According to r2SCAN, monoclinic NaInGe2O6 [C2/c] has a calculated smallest direct gap of 3.45 eV.
According to HSE06, orthorhombic Cd7P10 [Fdd2] has a calculated smallest direct gap of 1.85 eV and a calculated fundamental gap including spin–orbit effects of 1.76 eV.
According to HSE06, monoclinic C11H8AuCl2N [Cc] has a calculated smallest direct gap of 3.44 eV, a calculated fundamental gap including spin–orbit effects of 3.45 eV and a calculated spin-orbit-corrected direct band-gap energy of 3.47 eV.
At the HSE06 level, triclinic Mn3Ti3Sb2O16 [P1] shows a calculated smallest direct gap of 2.32 eV and a calculated fundamental gap including spin–orbit effects of 2.22 eV.